| formula | system | theory | remark | result |
|---|---|---|---|---|
| antipolar orthorhombic (Pbca) ZrO2 with Si on 6.25% of the cation sites, with the dopants filling adjacent cation planes in turn, normal to the polar phase's b axis | stress-free, Zr30Si2O64 cell | LDA | not checked against measurements | shortest edge of the pseudocubic cell 4.973 Å; middle edge of the pseudocubic cell 5.021 Å; longest edge of the pseudocubic cell 5.173 Å |
| Cl on O's site in amorphous In-Zn oxide (In:Zn = 1:2) | - | HSE | a learned potential made the glass; not checked against measurements; some of its traps are shallow in r2SCAN, and may ionise in a larger cell | standard deviation over sites of the transition level (+1/-1) 0.48 eV |
| dipolar dissociation (DD) channel e⁻ + CBrI → I⁻ + [CBr]⁺ + e⁻ (gas phase) | - | r²SCAN-D4//ωB97X-D3(BJ) | not checked against measurements | thermochemical threshold energy at 0 K 8.02 eV |
| bare wurtzite ZnO(10-10) | ordered monolayer of the phosphonic acid C12H27O3P (R-PO(OH)2 → RPO3H* + H*, R = dodecyl, H* on a surface anion), 3.98 molecules/nm², 2 per cell | optB88-vdW on rev-vdW-DF2 geometries | this kind of calculation missed its lab check; such changes were mostly too negative; a proton has passed between the heads, so the equation gives their average form | change in work function on coating (the step in the vacuum level, with no band bending) -0.10 eV |
| 2H-tungsten diselenide | Mn interstitial defect | r²SCAN+rVV10 | - | distance from the Mn atom to its nearest neighbour, Se (charge +2) 2.56 Å; distance from the Mn atom to its nearest neighbour, Se (charge +1) 2.56 Å; distance from the Mn atom to its nearest neighbour, Se (charge 0) 2.30 Å; distance from the Mn atom to its nearest neighbour, Se (charge -1) 2.29 Å |
| splitting of the silicon–hydrogen bond of SiH2(SiH3)–H (a cluster mimicking silicon) by the F⁻ anion in water | 3 additional explicit H₂O, etchant at 1 mol L⁻¹, associative reaction path | LC-ωPBE-D3(BJ)/SMD//B3LYP-D4 | this method missed its lab check; the change with temperature is unreliable | log10 of the Eyring rate per bond in s⁻¹ (80 °C, 1 mol/L of etchant) -6.1 |
| Mo-doped ZnO (P63mc, 6.25% of Zn sites substituted, 2.6×10²¹ cm⁻³) | periodic dopants in the neutral charge state, lattice vectors of the r2SCAN-relaxed undoped host, spin-orbit effects omitted | r²SCAN | not checked against measurements | shift on doping of the lowest level into which the valence band edge splits (majority spin) -0.039 eV; spectral weight of the lowest level into which the valence band edge splits (majority spin) 69 %; shift on doping of the second-lowest level into which the valence band edge splits (majority spin) 3.072 eV; spectral weight of the second-lowest level into which the valence band edge splits (majority spin) 8 % |
| one Ag atom on free-standing monolayer h-BN with a four-atom hole (one N and its three neighbours) whose 6 rim atoms are replaced by O | - | rev-vdW-DF2 on r²SCAN+rVV10 geometries | the same calculation in r2SCAN+rVV10 missed its lab check | binding energy (at its deepest site, against the free atom, positive if bound) 0.22 eV; energy relative to the free atom (at the transition state for passing through) 0.63 eV; energy relative to an adatom on the pristine sheet (at its deepest site) -0.04 eV; energy relative to an adatom on the pristine sheet (at the transition state for passing through) 0.80 eV |